SSn3Te2 (space group Cm, No. 8) by BEEF-vdW -> E_f -0.35 eV/atom
KLaSe2 (space group R-3m) by DFT (LDA) -> electron effective mass 0.59 mₑ
Pd2AgSn2 (space group P3m1) by DFT-PBEsol -> bulk modulus B 118 GPa
MgCd2Te3 (space group P3m1) by DFT-HSE06 -> atomic volume 34.8 A^3/atom